Compound & Space group & System & Theory & Calculated energy band gap [eV] \\
\hline
Zr3Pd2Al & P4/mmm & (101) surface, 11.7 Å film & PBEsol & 0.0 \\